{"compound": "Ca3Zn", "space_group": "Pnma", "system": "(100) surface, d_slab = 7.9 Å", "method": "HSE06", "remark": "doubtful: it includes the strain energy of another functional's geometry", "surface energy [J/m²]": 0.51}
{"compound": "V2In", "space_group": "I4/mmm", "system": "(110) surface, 8.9 Å film", "method": "PET-OMAD-S (machine-learned potential)", "surface energy [J/m²]": 1.72}
{"compound": "Y2LuScO6", "space_group": "P21/c", "system": "(010) surface, 8.2 Å film", "method": "r2SCAN", "surface energy [J/m²]": 1.49}
{"compound": "Y3ZnGa3Ge2", "space_group": "P-62m", "system": "(10-10) surface, d_slab = 6.1 Å", "method": "r2SCAN", "surface energy [J/m²]": 1.02}